First-principles data

Task: estimate the MACE-MPA-0 (machine-learned potential) result for monoclinic Ti3CN2 (P21/m, #11).
Answer: VRH shear modulus G 196.5 GPa, Hill-averaged Young's modulus 476.4 GPa, Voigt-Reuss-Hill Poisson ratio ν_VRH 0.212, longitudinal acoustic velocity (polycrystalline average) 10.14 km/s, transverse sound velocity v_t of the polycrystalline aggregate 6.127 km/s and Debye characteristic temperature from elastic data 945.2 K

Task: estimate the r2SCAN result for WN2 (P-6m2).
Answer: VRH shear modulus G 241.5 GPa, Hill-averaged Young's modulus 596.9 GPa, c11 619.6 GPa, c12 196.3 GPa, c13 201.0 GPa and c33 1034 GPa

Task: estimate the SevenNet-l3i5 (machine-learned potential) result for MnFe2Pd2Ni7 (Pm).
Answer: VRH shear modulus G 60.14 GPa, Hill-averaged Young's modulus 161.5 GPa and Voigt-Reuss-Hill Poisson ratio ν_VRH 0.343

Task: estimate the PET-MAD-S 1.6 (machine-learned potential) result for L12 AuAg3.
Answer: VRH shear modulus G 29.00 GPa, Hill-averaged Young's modulus 78.97 GPa and enthalpy of mixing ΔH_mix with respect to pure Fm-3m gold and Fm-3m silver -44.98 meV/atom

Task: estimate the PBEsol result for zinc-blende Si0.5Ge0.5.
Answer: VRH shear modulus G 57.68 GPa, Hill-averaged Young's modulus 140.0 GPa, c11 138.8 GPa, c12 52.71 GPa, c44 70.16 GPa and Voigt-Reuss-Hill Poisson ratio ν_VRH 0.213

Task: estimate the MACE-MPA-0+D3(BJ) (machine-learned potential) result for monoclinic InBi2SbTe6 (Pm, #6).
Answer: VRH shear modulus G 15.35 GPa, Hill-averaged Young's modulus 40.23 GPa and Voigt-Reuss-Hill Poisson ratio ν_VRH 0.310

Q: What does MACE-MPA-0 (machine-learned potential) give for ScHfCo2In (Cmmm)?
A: The VRH shear modulus G is 42.66 GPa, the Hill-averaged Young's modulus is 112.9 GPa and the largest normal-mode wavenumber at the simulation cell's Brillouin-zone center is 205.6 cm^-1.

Task: estimate the MACE-MPA-0 (machine-learned potential) result for monoclinic Co4W4B2AsP (Pm, #6).
Answer: VRH shear modulus G 123.5 GPa, Hill-averaged Young's modulus 328.0 GPa, largest normal-mode wavenumber at the simulation cell's Brillouin-zone center 521.7 cm^-1, energy of mixing ΔE_mix (reference states: W2Co2BP and W2Co2BAs, both in space group Pmn21) 0.174 meV/atom, Voigt-Reuss-Hill Poisson ratio ν_VRH 0.328 and longitudinal acoustic velocity (polycrystalline average) 6.007 km/s

Q: What does PBE give for InAlSb2 (P-4m2)?
A: The VRH shear modulus G is 24.17 GPa, the Hill-averaged Young's modulus is 61.26 GPa, the c11 is 80.99 GPa, the c12 is 18.70 GPa, the c13 is 32.57 GPa and the c33 is 65.37 GPa.

Q: What does Stillinger-Weber (force field) give for Cd4SeS3 (P-43m)?
A: The VRH shear modulus G is 38.66 GPa, the Hill-averaged Young's modulus is 95.21 GPa and the energy of mixing ΔE_mix (reference states: CdS and CdSe, both in space group F-43m) is 4.061 meV/atom.

Q: What does SevenNet-0 (machine-learned potential) give for trigonal MoTiC (P3m1, #156)?
A: The VRH shear modulus G is 91.11 GPa, the Hill-averaged Young's modulus is 237.7 GPa, the c11 is 330.9 GPa, the c12 is 118.7 GPa, the c13 is 141.2 GPa and the c33 is 363.3 GPa.

Task: estimate the PET-MAD-S 1.6+D3(BJ) (machine-learned potential) result for monoclinic Sn2GeN4 (P21/m, #11).
Answer: VRH shear modulus G 40.62 GPa, Hill-averaged Young's modulus 111.1 GPa, largest normal-mode wavenumber at the simulation cell's Brillouin-zone center 850.6 cm^-1, energy of mixing ΔE_mix (reference states: Ge3N4 and Sn3N4, both in space group P63/m) 37.31 meV/atom, Voigt-Reuss-Hill Poisson ratio ν_VRH 0.367 and empirical Vickers hardness estimate 6.133 GPa

Q: What does PET-OMat-S (machine-learned potential) give for hexagonal Mn4NbTi (P63mc, #186)?
A: The VRH shear modulus G is 55.73 GPa, the Hill-averaged Young's modulus is 151.9 GPa, the c11 is 267.7 GPa, the c12 is 154.4 GPa, the c13 is 138.3 GPa and the c33 is 266.8 GPa.

Q: What does PET-OMat-S+D3(BJ) (machine-learned potential) give for In6Ga6S6TeSe5 (P31m)?
A: The VRH shear modulus G is 15.25 GPa, the Hill-averaged Young's modulus is 38.85 GPa, the largest normal-mode wavenumber at the simulation cell's Brillouin-zone center is 312.1 cm^-1 and the energy of mixing ΔE_mix (reference states: InGaSSe and InGaSTe, both in space group P-6m2) is 0.133 meV/atom.

Task: estimate the PET-OMat-S (machine-learned potential) result for Fe3Ni5 (P2/m).
Answer: VRH shear modulus G 112.0 GPa and Hill-averaged Young's modulus 292.4 GPa

Task: estimate the PBE result for trigonal Si3GeSn2 (P3m1, #156).
Answer: VRH shear modulus G 38.20 GPa, Hill-averaged Young's modulus 94.16 GPa, c11 110.7 GPa, c12 35.58 GPa, c13 26.94 GPa and c33 127.7 GPa